DFT results

Crystal & Symmetry & Case & Method & Remark & Result \\
\hline
BiGaO3 & Pcca & (001) surface, 19.8 Å film & EV93 & - & ionization energy 4.2 eV \\
Sc5Hf3N8 & R-3m & point defect Cl_N (next to 2 Hf and 4 Sc), substituted fraction x = 1/16 & vdW-DF3-opt1 & doubtful: it includes the strain energy of another functional's geometry & substitution energy 3.7 eV \\
TiAl & Pmma & Hf substituting for Ti (next to 6 Al and 6 Ti), 1 in 16 & vdW-DF3-opt2 & doubtful: it includes the strain energy of another functional's geometry & substitution energy 0.3 eV \\
Nb5Pt4Cu & P4/mmm & point defect Pt_Cu^0, 40-site supercell, all Δμ = 0 relative to the elemental phases & PBEsol & - & formation energy -1.6 eV \\